Within r2SCAN+rVV10, the etch step (*Ge)3GeCl + HCl(g) → (*Ge)2GeCl2 + *GeH (HCl breaking the Ge-Ge back bond) on Ge(111) with a single hydrogen atom chemisorbed on each first-layer germanium atom (1.25 nm² surface cell) is found to have a Ge-Cl distance at the transition state (a bond that the reaction forms) of 3.05 Å, a Ge-H distance at the transition state (a bond that the reaction forms) of 1.76 Å, a Cl-H distance at the transition state (a bond that the reaction breaks) of 2.04 Å, a Ge-Ge distance at the transition state (a bond that the reaction breaks) of 2.96 Å and a lower bound on the transition state's imaginary frequency of 393 cm-1.